DFT results

[r²SCAN] trigonal BaV2SiO8 [#147]: field gradient Vzz (Ba) = -8.59 ×10²¹ V/m², field gradient's asymmetry (Ba) = 0.00, quadrupole coupling size (Ba) = 49.0 MHz, highest NQR line (Ba) = 24.5 MHz, field gradient Vzz (V) = 1.21 ×10²¹ V/m², field gradient's asymmetry (V) = 0.00
[r²SCAN+rVV10] tetragonal RbPbIBr2 [#127]: field gradient Vzz (Rb) = 2.24 ×10²¹ V/m², field gradient's asymmetry (Rb) = 0.80, quadrupole coupling size (Rb) = 7.23 MHz, highest NQR line (Rb) = 3.99 MHz, field gradient Vzz (Pb) = -0.69 ×10²¹ V/m², field gradient's asymmetry (Pb) = 0.00
[r²SCAN] triclinic RaH2SiP4O14 [#2]: field gradient Vzz (Si) = -0.36 ×10²¹ V/m², field gradient's asymmetry (Si) = 0.97
[r²SCAN+rVV10] tetragonal La4YAs5 [#87]: field gradient Vzz (La) = 1.79 ×10²¹ V/m², field gradient's asymmetry (La) = 0.12, quadrupole coupling size (La) = 8.92 MHz, highest NQR line (La) = 1.91 MHz, field gradient Vzz (Y) = 2.59 ×10²¹ V/m², field gradient's asymmetry (Y) = 0.00
[r²SCAN] tetragonal Ni4Zn8In [#139]: field gradient Vzz (Ni) = -2.82 ×10²¹ V/m², field gradient's asymmetry (Ni) = 0.49, quadrupole coupling size (Ni) = 11.1 MHz, highest NQR line (Ni) = 5.75 MHz, field gradient Vzz (In) = 4.42 ×10²¹ V/m², field gradient's asymmetry (In) = 0.00
[r²SCAN+U] BaMn(PO4)F2 [P21/c]: field gradient Vzz (Ba) = -7.48 ×10²¹ V/m², field gradient's asymmetry (Ba) = 0.95, quadrupole coupling size (Ba) = 42.7 MHz, highest NQR line (Ba) = 24.4 MHz, field gradient Vzz (P) = -2.48 ×10²¹ V/m², field gradient's asymmetry (P) = 0.23
[r²SCAN+rVV10] C17H15IO2S [P-1]: field gradient Vzz (S) = -19.6 ×10²¹ V/m², field gradient's asymmetry (S) = 0.20, quadrupole coupling size (S) = 32.9 MHz, highest NQR line (S) = 16.6 MHz, field gradient Vzz (I) = 107 ×10²¹ V/m², field gradient's asymmetry (I) = 0.05
[r²SCAN+rVV10] triclinic C6H10CuLi2O11 [#2]: field gradient Vzz (Cu) = -13.9 ×10²¹ V/m², field gradient's asymmetry (Cu) = 0.27, quadrupole coupling size (Cu) = 73.9 MHz, highest NQR line (Cu) = 37.4 MHz
[r²SCAN] trigonal Tl2Sn2Si2O7 [#164]: field gradient Vzz (Tl) = 4.26 ×10²¹ V/m², field gradient's asymmetry (Tl) = 0.00, field gradient Vzz (Sn) = -24.2 ×10²¹ V/m², field gradient's asymmetry (Sn) = 0.00, field gradient Vzz (Si) = 2.62 ×10²¹ V/m², field gradient's asymmetry (Si) = 0.00
[r²SCAN] In3GaF6 [Fm-3m]: field gradient Vzz (Ga) = 0.00 ×10²¹ V/m², field gradient Vzz (F) = 7.88 ×10²¹ V/m², field gradient's asymmetry (F) = 0.00
[r²SCAN] marcasite-type RuP2 [#58]: field gradient Vzz (Ru) = 16.9 ×10²¹ V/m², field gradient's asymmetry (Ru) = 0.89, quadrupole coupling size (Ru) = 187 MHz, highest NQR line (Ru) = 50.4 MHz, field gradient Vzz (P) = -7.95 ×10²¹ V/m², field gradient's asymmetry (P) = 0.68
[r²SCAN] ZrIrGa4 [Cmcm]: field gradient Vzz (Zr) = 7.41 ×10²¹ V/m², field gradient's asymmetry (Zr) = 0.85, quadrupole coupling size (Zr) = 31.5 MHz, highest NQR line (Zr) = 8.54 MHz
[r²SCAN+rVV10] triclinic Hg(AsF6)Br [#1]: field gradient Vzz (As) = -1.84 ×10²¹ V/m², field gradient's asymmetry (As) = 0.38, quadrupole coupling size (As) = 13.9 MHz, highest NQR line (As) = 7.10 MHz, field gradient Vzz (Br) = 50.4 ×10²¹ V/m², field gradient's asymmetry (Br) = 0.84
[r²SCAN] tetragonal Sr2Pt3ZnAl4 [#115]: field gradient Vzz (Sr) = 3.01 ×10²¹ V/m², field gradient's asymmetry (Sr) = 0.30, quadrupole coupling size (Sr) = 22.2 MHz, highest NQR line (Sr) = 3.67 MHz, field gradient Vzz (Zn) = -0.09 ×10²¹ V/m², field gradient's asymmetry (Zn) = 0.00
[r²SCAN] tetragonal BaZnAl3 [#107]: field gradient Vzz (Ba) = 3.65 ×10²¹ V/m², field gradient's asymmetry (Ba) = 0.00, quadrupole coupling size (Ba) = 20.8 MHz, highest NQR line (Ba) = 10.4 MHz, field gradient Vzz (Zn) = -1.02 ×10²¹ V/m², field gradient's asymmetry (Zn) = 0.00
[r²SCAN+U] cubic Ba2BiFeO6 [#225]: field gradient Vzz (Ba) = -0.21 ×10²¹ V/m², field gradient's asymmetry (Ba) = 0.00, quadrupole coupling size (Ba) = 1.20 MHz, highest NQR line (Ba) = 0.598 MHz, field gradient Vzz (Fe) = 0.068 ×10²¹ V/m², field gradient's asymmetry (Fe) = 0.00